DFT results

Task: estimate the r2SCAN meta-GGA result for Sc5In2N7 in R-3m ((0001)-plane biaxial strain: +2.25%, cell clamped out of plane).
Answer: conduction-band effective mass 0.56 m_0

Q: What does DFT-LDA give for ordered Cd0.5Zn0.5Te in P3m1?
A: The conduction-band effective mass is 0.07 m_0.

Q: What does PBE+U give for ordered MgSn0.5Si0.5O3 in R3?
A: The conduction-band effective mass is 0.37 m_0.

Task: estimate the DFT (PBEsol) result for a 2D sheet of SnPt2S2Te3Se (uniaxial ε = -2.4% along the shortest lattice translation).
Answer: conduction-band effective mass 0.77 m_0

Task: estimate the r2SCAN meta-GGA result for TiSi2GeO8 in P-1 (remark: doubtful).
Answer: conduction-band effective mass 2.27 m_0

Task: estimate the r2SCAN+D3(BJ) result for ordered InSe0.5S0.5 in P-6m2.
Answer: conduction-band effective mass 0.14 m_0

Task: estimate the r2SCAN+D3(BJ) result for CuC5N3H4S in P21 ((001) in-plane biaxial strain of +0.5%) (remark: doubtful: the k-points may have missed a band edge, or a crossing of bands).
Answer: conduction-band effective mass 5.78 m_0

Q: What does TPSS give for Pd3Nb2Se8 in Pbam (6 GPa) (remark: doubtful: the gap is so narrow that the bands may be inverted)?
A: The conduction-band effective mass is 0.46 m_0.

Task: estimate the DFT (PBEsol) result for ordered AlAs0.125P0.375Sb0.5 in R3m.
Answer: conduction-band effective mass 0.18 m_0

Q: What does DFT (PBEsol) give for KGeI3 in Pm-3m (remark: doubtful: the gap is so narrow that the bands may be inverted)?
A: The conduction-band effective mass is 0.06 m_0.

In the lab, SiC (α, P63mc) shows an electron mass of 0.6 m_e (averaged effective mass).
Task: estimate the DFT (PBEsol) result for 21R-SiC in R3m.
Answer: conduction-band effective mass 0.50 m_0

Task: estimate the DFT (PBEsol) result for ordered In0.4Ga0.2Al0.4P in Cm ((100) in-plane biaxial strain of +1.5%).
Answer: conduction-band effective mass 0.42 m_0

Task: estimate the DFT (PBE) result for ZrGeSiO6 in P2.
Answer: conduction-band effective mass 0.84 m_0

Q: What does GLLB-SC give for ordered MoTe0.75S1.25 in Cm ((100) in-plane biaxial strain of -1%)?
A: The conduction-band effective mass is 0.57 m_0.

Task: estimate the DFT-LDA result for ordered Sn0.5Ge0.5S in Pmn21.
Answer: conduction-band effective mass 0.19 m_0

Q: What does r2SCAN meta-GGA give for Sr3HfZrO7 in I4mm?
A: The conduction-band effective mass is 0.54 m_0.

Task: estimate the WC result for cubic LaAlO3 in Pm-3m.
Answer: conduction-band effective mass 0.56 m_0

Task: estimate the DFT (PBE) result for vacancy-ordered double perovskite cesium hexachlorotitanate (remark: doubtful).
Answer: conduction-band effective mass 3.35 m_0

Q: What does r2SCAN+D3(BJ) give for HgMg3S2Se2 in Pmm2?
A: The conduction-band effective mass is 0.23 m_0.

Q: What does DFT (PBE) give for Sc2CoIrO6 in C2/m (remark: doubtful)?
A: The conduction-band effective mass is 2.96 m_0.

Task: estimate the DFT (PBE) result for TlAlH4 in C2/c.
Answer: conduction-band effective mass 0.47 m_0

Task: estimate the DFT (PBEsol) result for CsInO2 in P63/mmc (8 GPa).
Answer: conduction-band effective mass 0.30 m_0

Q: What does DFT (PBEsol) give for YScAl2N4 in P4/mmm?
A: The conduction-band effective mass is 0.26 m_0.

Q: What does PBE+D3(BJ) give for Al7P4As2Sb in Cm (remark: doubtful)?
A: The conduction-band effective mass is 0.32 m_0.

Task: estimate the PBE+D3(BJ) result for NaCl-type sodium bromide ((001)-plane biaxial strain: -3.6%, cell clamped out of plane).
Answer: conduction-band effective mass 0.31 m_0

Task: estimate the DFT (PBEsol) result for CdPbSSe in Pmm2 (remark: doubtful).
Answer: conduction-band effective mass 0.44 m_0

Task: estimate the DFT (PBE) result for ordered Sc0.5In0.5N in R-3m.
Answer: conduction-band effective mass 0.72 m_0

Q: What does DFT (PBE) give for alpha-aluminium fluoride in R-3c?
A: The conduction-band effective mass is 0.54 m_0.

Q: What does PBE+D3(BJ) give for ordered WSe1.25Te0.75 in P3m1 ((0001) in-plane biaxial strain of -3.6%)?
A: The conduction-band effective mass is 0.38 m_0.

Task: estimate the r2SCAN meta-GGA result for β-tin nitride.
Answer: conduction-band effective mass 0.11 m_0

Q: What does PBE+D3 give for Ba2HgGa2O6 in R-3m?
A: The conduction-band effective mass is 0.22 m_0.

Task: estimate the rev-vdW-DF2 result for ScGe2SbTe5 in P3m1 (remark: doubtful).
Answer: conduction-band effective mass 0.26 m_0